{"compound": "monoclinic copper zinc tin phosphide (CuZnSn3P5)", "space_group": "C2", "system": "share: 30", "method": "HSE06 with 30% exact exchange", "E_g (HSE06, α = 30%) [eV]": 1.16}